Simulation summary

| Compound | Symmetry | System | Theory | Remark | Result |
|---|---|---|---|---|---|
| Fe₂CoPd | P4/mmm, tetragonal | - | PET-OMat-S (machine-learned potential) | without LO-TO splitting | highest zone-center phonon 244 cm-1 |
| AgAuCuSn | P3m1, trigonal | -2% biaxial strain in the (0001) plane | PET-OMAD-S (machine-learned potential) | - | energy relative to the unstrained cell 6.142 meV/atom; mean in-plane stress, positive in tension -2.477 GPa |